{"compound": "Co3Si", "space_group": "Cmcm, no. 63", "method": "PET-OMat-S (machine-learned potential)", "formation energy per atom [eV atom⁻¹]": -0.3}
{"compound": "LaMnOTe2", "space_group": "C2/m, no. 12", "method": "PBEsol", "formation energy per atom [eV atom⁻¹]": -1.6}
{"compound": "Pb2MgZnS4", "space_group": "Pmmm, no. 47", "method": "OFR2", "remark": "doubtful: it includes the strain energy of another functional's geometry", "formation energy per atom [eV atom⁻¹]": -0.7}
{"compound": "YRh2GeP", "space_group": "I4mm, no. 107", "method": "HSE06", "formation energy per atom [eV atom⁻¹]": -1.2}
{"compound": "Zr3Pd", "space_group": "Pm-3n", "method": "HSE06", "formation energy per atom [eV atom⁻¹]": -0.3}
{"compound": "Ba2SnTe3", "space_group": "C2/c", "method": "MACE-MPA-0 (machine-learned potential)", "formation energy per atom [eV atom⁻¹]": -1.3}
{"compound": "Hf6MoCu", "space_group": "Pmmm", "method": "MACE-MPA-0 (machine-learned potential)", "formation energy per atom [eV atom⁻¹]": 0.0}
{"compound": "V2GaB", "space_group": "P6_3/mmc, no. 194", "method": "r2SCAN", "formation energy per atom [eV atom⁻¹]": -0.4}
{"compound": "Pt5Rh2Al7", "space_group": "Cmmm, no. 65", "method": "PBEsol", "formation energy per atom [eV atom⁻¹]": -1.0}
{"compound": "germanium carbide (GeC)", "space_group": "P3m1, no. 156", "method": "r2SCAN", "formation energy per atom [eV atom⁻¹]": 0.8}
{"compound": "Mg3SnSeTe3", "space_group": "R3m, no. 160", "method": "HSE06", "remark": "doubtful: it includes the strain energy of another functional's geometry", "formation energy per atom [eV atom⁻¹]": -0.8}
{"compound": "Ba2CaSeO6", "space_group": "Fm-3m", "method": "PBEsol", "formation energy per atom [eV atom⁻¹]": -2.3}
{"compound": "Fr8Pd4SbAs3", "space_group": "Imm2, no. 44", "method": "PET-MAD-S 1.6 (machine-learned potential)", "formation energy per atom [eV atom⁻¹]": -0.4}
{"compound": "In5GaAlP7", "space_group": "R3m, no. 160", "method": "SOGGA", "remark": "doubtful: it includes the strain energy of another functional's geometry", "formation energy per atom [eV atom⁻¹]": -0.2}
{"compound": "HfPdRuGa", "space_group": "F-43m", "method": "r2SCAN", "formation energy per atom [eV atom⁻¹]": -0.7}
{"compound": "YAgCuZn", "space_group": "F-43m, no. 216", "method": "PBEsol", "formation energy per atom [eV atom⁻¹]": -0.2}